Simulation summary

crystal  space group  system  functional  specific surface energy [J/m2]
MnAg3  I4/mmm  (114) surface  r2SCAN  1.03